Simulation summary

| Compound | Symmetry | System | Theory | Remark | Electronic density of states near the Fermi level (within about 0.4 eV) [states/eV per atom] |
|---|---|---|---|---|---|
| ZrNbSe2Te2 | P2/m | neutral Se vacancy, 24-atom cell | rVV10 | - | 0.524 |
| intermetallic La2CuGa4Al3 | P-4m2 | - | LDA | doubtful: the average over energy may be far from the value at the Fermi level itself, and can even change the other way | 0.298 |
| calcium antimonide (CaSb3) | C2/m | - | rMS-RPBEl | - | 0.216 |
| intermetallic Nb6WAl | Pm-3 | neutral aluminum on the tungsten site, 32-site supercell | r²SCAN+D3(BJ) | - | 0.850 |